Compound	Space group	Method	Remark	Heat of formation [eV per atom]
Cs2CaMgAs2	P-4m2	PET-OMat-S (machine-learned potential)	-	-0.75
MgSnSe2	R-3m	PET-OMat-S (machine-learned potential)	-	-0.79
ScGaCO	#166	SevenNet-0 (machine-learned potential)	-	-1.40
Hf₃ZrO₈	#1	r2SCAN	-	-3.77
Ga₃SiCN₃	#6	PET-OMat-S (machine-learned potential)	-	-0.48
Ga₄Al₃N₅As₂	#8	r2SCAN	-	-0.60
La₃AuCu₂	#123	r2SCAN	-	-0.36
LaAgZn₂Al	#44	SCAN	doubtful: it includes the strain energy of another functional's geometry	-0.41